Simulation summary

TASK gives Rb2TeS2 in Cmc21 (+3% biaxial strain in the (001) plane) a calculated smallest direct gap of 1.889 eV.

optB88-vdW predicts that the zirconium vanadium nitride ZrV₂N₃ in R32, #155 has an average DOS within approximately ±0.4 eV of the Fermi level of 0.486 states/eV per atom.